Calculated properties

ωB97M-V/SMD//B3LYP-D4 with 12 explicit outer waters run on the aqueous equilibrium [Hf(OH)6]²⁻ + C9H7NO ⇌ [Hf(C9H6NO)(OH)5]²⁻ + H2O, ligand, in any protonation state: 8-hydroxyquinolinate (remark: not checked against measurements, and ωB97M-V/SMD's mean absolute error on binding constants is 2.5 log units; a structure keeps a stray imaginary mode) finished: log10 of the equilibrium constant at 25 °C = 8.2, standard Gibbs energy of reaction at 25 °C = -47.0 kJ/mol
HSE06 on r2SCAN geometries run on amorphous Ga2O3, O atom (bonded to 3 Ga; 3.76 Å from the defect) at an O vacancy (charge 0; the missing O was bonded to 2 Ga; nearest metals Ga at 1.4 Å, Ga at 1.6 Å, Ga at 2.7 Å, Ga at 3.6 Å and Ga at 3.6 Å) (remark: such values missed their lab check; a learned potential made the glass; the sign means little, as η is near 1) finished: quadrupole coupling C_Q of ¹⁷O = 5.22 MHz
G0W0@ωB97X-D3(BJ)//ωB97X-D3(BJ) run on gaseous InMe2(StBu), name: (tert-butanethiolato)dimethylindium (remark: not checked against measurements) finished: binding energy of occupied level 8 (counted from the highest, with levels of like energy grouped) = 13.8 eV, binding energy of occupied level 9 (counted from the highest, with levels of like energy grouped) = 14.1 eV, binding energy of occupied level 10 (counted from the highest, with levels of like energy grouped) = 15.3 eV, binding energy of occupied level 11 (counted from the highest, with levels of like energy grouped) = 17.6 eV, binding energy of occupied level 12 (counted from the highest, with levels of like energy grouped) = 21.2 eV, binding energy of occupied level 13 (counted from the highest, with levels of like energy grouped) = 21.5 eV
rev-vdW-DF2 run on clean Rh(111) single-crystal surface, ordered monolayer of the alcohol C8H18O (R-OH → RO* + ½ H2, R = octyl), 4.6 × 10¹⁴ molecules/cm², 2 per cell (remark: this kind of calculation missed its lab check) finished: monolayer thickness (from the uncoated surface's top atom to the molecules', not counting H) = 9.8 Å
optB86b-vdW on r2SCAN geometries run on IrO₂ (iridium oxide) (P4₂/mnm, No. 136), In diffusion by exchange with a vacancy, substituting for Ir, as a complex with a vacant Ir site (remark: not checked against measurements; activation energies built on it missed their lab check) finished: migration barrier (along [1-10]) = 4.47 eV, upper bound on the migration barrier (within the (001) plane) = 4.54 eV, upper bound on the migration barrier (in all three dimensions) = 4.68 eV, top of the highest hop in which the guest moves (above the lowest guest-vacancy pair) = 2.46 eV
r²SCAN run on α-alumina (R3̄c, No. 167), Ir interstitial defect, lowest-energy configuration for each charge state (remark: not checked against measurements) finished: lowest principal value of the elastic dipole (positive if it expands the crystal) (charge +1, Fermi level at the valence band top) = 20.1 eV, middle principal value of the elastic dipole (positive if it expands the crystal) (charge +1, Fermi level at the valence band top) = 26.5 eV, highest principal value of the elastic dipole (positive if it expands the crystal) (charge +1, Fermi level at the valence band top) = 51.5 eV
LAK on r2SCAN geometries run on Ga-Zn-O in the amorphous phase (Ga:Zn at. ratio 5:1), Ga atom (bonded to 4 O at 1.81 to 1.89 Å), undefected host, quenched structure no. 4 (remark: such values missed their lab check; a learned potential made the glass) finished: quadrupole coupling C_Q of ⁷¹Ga = -18.3 MHz
HSE06 ΔSCF on r2SCAN+rVV10 geometries run on hydroxylated rutile SnO₂(110) with surface densities of 4.7 terminal and 4.7 bridging OH per nm², C atom (in C2H3O2; bonded to 2 O and C) of the adsorbed product of the step OH* + AcOH → OAc* + H2O, at a coverage of 0.78/nm² (remark: not checked against measurements; the product may have lower forms) finished: core-level C 1s binding-energy shift (relative to C bonded to 2 O and C in gaseous AcOH) = -1.26 eV